Q: What does PBEsol give for the (010) ordered Mg$_{0.5}$Zn$_{0.5}$S surface [Pnma] (5.5 Å film)?
A: The electron affinity (EA) is 3.56 eV.

Q: What does PBEsol give for Sb$_{Al}$ in AlCoMn$_{2}$ [F$\bar{4}$3m] (12.5% Sb) (remark: doubtful)?
A: The total spin moment per cell is 18 μB and the highest spin moment of any atom is 2.535 μB.

Task: estimate the HSE03 result for the (110) PbAg$_{2}$Br$_{4}$ surface [C2/m] (4.2 Å film).
Answer: computed E$_{g}$^dir 2.371 eV

Q: What does HSE06 give for the (100) surface of MoNi2Si2 [P4/mbm] (13.4 Å film)?
A: The DOS near E$_{F}$ (about ±0.2 eV) is 0.305 states/eV per atom.

Q: What does r2SCAN+SOC give for the (110) surface of La3Zn2 [I4/mmm] (7.9 Å film) (remark: doubtful: it includes the strain energy of another functional's geometry)?
A: The surface formation energy is 0.79 J/m2.

Task: estimate the r2SCAN+SOC result for AuSr$_{2}$ [Pnnm].
Answer: DOS near E$_{F}$ (about ±0.4 eV) 0.665 states/eV per atom

Q: What does HSE06+D3 give for a two-dimensional (2D) nanosheet of NbSe$_{2}$Br$_{2}$ [C2/m] (1 layer)?
A: The computed band-gap energy is 2.16 eV.

Task: estimate the PBEsol result for S substituting for Te (site 2 of 2) in ScTe [P63/mmc] (25% S) (remark: doubtful: the average over energy may be far from the value at the Fermi level itself, and can even change the other way).
Answer: DOS near E$_{F}$ (about ±0.4 eV) 0.663 states/eV per atom

Task: estimate the PBEsol result for Mo substituting for Hf (4-fold site) in Hf2Ti6C5 [Cm] (1 in 4).
Answer: DOS near E$_{F}$ (about ±0.4 eV) 0.464 states/eV per atom

Q: What does HSE06 give for the (11$\bar{2}$0) ZnNiBe$_{6}$ surface [R$\bar{3}$m] (9.2 Å film) (remark: doubtful: it includes the strain energy of another functional's geometry)?
A: The surface formation energy is 1.81 J/m2.

Q: What does r2SCAN+SOC give for the (100) In$_{2}$Ag$_{2}$Ba surface [P4/nmm] (9.5 Å film) (remark: doubtful: it includes the strain energy of another functional's geometry)?
A: The surface formation energy is 0.69 J/m2.

Task: estimate the PBEsol result for ordered Sn$_{0.6}$Ge$_{0.4}$ [Imma].
Answer: incompressibility 49 GPa

Q: What does r2SCAN give for the (0001) C40 NbSi$_{2}$ surface [P6$_{2}$22] (11.0 Å film)?
A: The E$_{vac}$ − E$_{F}$ is 4.06 eV.
As measured, NbSi2 (P6222) has a work function of 4.19 eV (298 K).

Task: estimate the r2SCAN result for AlAg [C2/m].
Answer: lattice parameter a 9.521 angstrom, b 3.935 angstrom and cell parameter along the c axis 8.190 angstrom

Task: estimate the PBEsol result for Sr2Pt2In [C2/c].
Answer: ΔH$_{f}$ -0.79 eV atom⁻¹

Task: estimate the AM05 result for F$_{O}$ (2-fold site) in NbLiO$_{3}$ [Pm] (1 in 18) (remark: doubtful).
Answer: total spin moment per cell 0.182 μB and highest spin moment of any atom 0.028 μB

Task: estimate the PBEsol result for the (11-20) surface of La2IrAg [R-3m] (12.6 Å film).
Answer: DOS near E$_{F}$ (about ±0.2 eV) 0.564 states/eV per atom

Task: estimate the r2SCAN result for V$_{Zn}$ (q = 0) (site 3 of 4) in Zn$_{8}$IrMg$_{3}$ [Cm] (36-atom cell, from the pure elements) (remark: doubtful: a label or description may not fit the structure that was computed).
Answer: ΔE$_{f}$ 0.19 eV

Task: estimate the HSE06+D3 result for ZnCaAsCl [R$\bar{3}$m].
Answer: volume 23.5 Å³ per atom

Task: estimate the MACE-MPA-0 (machine-learned potential) result for ZnAg$_{4}$Cu$_{2}$O$_{8}$ [I4/mmm].
Answer: incompressibility 98 GPa

Q: What does LDA give for Br$_{Se}$ in Zn$_{2}$Pd$_{8}$Se [P4/mmm] (1 in 4) (remark: doubtful: it includes the strain energy of another functional's geometry)?
A: The substitutional energy is 1.27 eV.

Task: estimate the HSE06 result for the (110) NiPd$_{2}$Pt$_{3}$Co$_{4}$ surface [P4/mmm] (3.8 Å film) (remark: doubtful: the cells may be in different spin or electronic states, so their differences needn't come from the stated change).
Answer: DOS near E$_{F}$ (about ±0.2 eV) 0.268 states/eV per atom, degree of spin polarisation around E$_{F}$ -5.69 % and highest spin moment of any atom 2.491 μB

Q: What does r2SCAN+D3(BJ) give for the (010) surface of SrAgBiSe3 [P21/m] (10.4 Å film)?
A: The surface formation energy is 0.65 J/m2.

Q: What does HSE06 give for ordered TiIn$_{0.5}$Al$_{0.5}$ [P4/mmm]?
A: The DOS near E$_{F}$ (about ±0.4 eV) is 0.539 states/eV per atom, the G$_{VRH}$ is 75.92 GPa, the VRH-averaged elastic modulus E is 186.6 GPa, the elastic stiffness c11 is 234.9 GPa, the elastic stiffness c12 is 50.41 GPa and the elastic stiffness c13 is 68.41 GPa.

Q: What does rev-vdW-DF2 give for the (10$\bar{1}$0) Pd$_{2}$ScMg$_{2}$ surface [P$\bar{3}$m1] (11.7 Å film)?
A: The E$_{vac}$ − E$_{F}$ is 3.84 eV.

Q: What does PET-OMAD-S (machine-learned potential) give for Sn$_{Mg}$ in Al$_{4}$YMg [P$\bar{3}$m1] (1 in 6)?
A: The substitutional energy is 0.22 eV.

Task: estimate the LAK result for Be$_{Mg}$ (site 3 of 3) in Mg$_{5}$P$_{8}$ [C2/m] (1 in 20) (remark: doubtful: it includes the strain energy of another functional's geometry).
Answer: substitutional energy 2.11 eV

Task: estimate the PBEsol result for the (100) AuCs$_{3}$Ge$_{4}$ surface [Pmmn] (14.2 Å film).
Answer: surface formation energy 0.27 J/m2

Q: What does PBEsol give for Zn2STe [I-42d]?
A: The elastic stiffness c44 is 40.08 GPa, the Poisson's ratio (Hill) is 0.301, the isotropic aggregate V$_{P}$ is 4.410 km s⁻¹, the aggregate shear-wave velocity V$_{S}$ is 2.353 km s⁻¹ and the θ$_{D}$ from the mean sound velocity is 274.3 K.

Task: estimate the MS-PBEl result for Ti$_{Ta}$ (q = 0) in TaTi$_{3}$C$_{2}$ [P6$_{3}$/mmc] (48-atom cell).
Answer: DOS near E$_{F}$ (about ±0.4 eV) 0.594 states/eV per atom

Task: estimate the HSE03 result for Lu$_{Al}$ (q = 0) in AlScLu$_{2}$O$_{6}$ [C2/m] (40-atom cell).
Answer: computed width of the largest electronic gap close to E$_{F}$ 4.997 eV and computed E$_{gap}$ (HOMO-LUMO) 4.997 eV

Task: estimate the PBEsol result for the (110) VCo surface [Pm$\bar{3}$m] (8.1 Å film).
Answer: computed band-gap energy 0.00 eV